Simulation summary

| formula | space group | theory | result |
|---|---|---|---|
| triclinic GaNiO$_{3}$ | #2 | r2SCAN+U | relative volume change on filling with lithium 6.5 %; average Li intercalation voltage 3.34 V; energy of the Li-filled structure relative to competing phases 126 meV atom⁻¹; avg. E$_{bind}$ per interstitial Li atom 3.34 eV |
| NiWO4 | P2/c | r2SCAN+U | relative volume change on filling with lithium 5.8 %; average Li intercalation voltage 1.43 V; energy of the Li-filled structure relative to competing phases 157 meV atom⁻¹; number of Li atoms inserted per formula unit 1; avg. E$_{bind}$ per interstitial Li atom 1.43 eV |